Calculations on a W atom (in ClOW; bonded to O and Cl, and to 3 W of the surface) of reacted WOCl4 (split into ClOW (on W) and 3 × Cl (on W)) on bare W(110) (coverage 0.88 per nm²) with r²SCAN on r²SCAN+rVV10 geometries (remark: other products may be lower) yield a Bader charge on W in the ground state of 0.73 e, a QTAIM charge of W in the presence of the core hole, including the hole's charge of 0.34 e and a core-hole-induced increase in the adsorbate's Bader electron count (overestimates CT) of 1.29.